Computed values

PBEsol run on germanium monotelluride (F4̄3m) finished: ΔE_f = 0.2 eV/atom [experiment: GeTe (R3m): formation enthalpy -7.8 kcal/mol (298 K)]
PBEsol run on SnGe₁₁ (P3m1) finished: ΔE_f = 0.0 eV/atom
PET-OMat-S (machine-learned potential) run on AgCuNiSn (R3m) finished: ΔE_f = 0.0 eV/atom
r2SCAN run on LiNbSO (Pmm2) (remark: doubtful: it includes the strain energy of another functional's geometry) finished: ΔE_f = -1.6 eV/atom